Simulation summary

| formula | system | functional | remark | ¹¹⁵In C_Q [MHz] |
|---|---|---|---|---|
| amorphous InGaZnO4 of low density (4.75 g/cm³) | In atom (bonded to 5 O and 1 H; to 5 O without the defect; 2.21 Å from the defect) at interstitial H (charge -1; as H on metal; nearest metals Ga at 1.6 Å, In at 2.2 Å, Zn at 3.5 Å, Zn at 3.8 Å and In at 4.0 Å) | LAK on r²SCAN geometries | such values missed their lab check, which had only other elements; a learned potential made the glass; usually not the lowest form at this charge | 214 |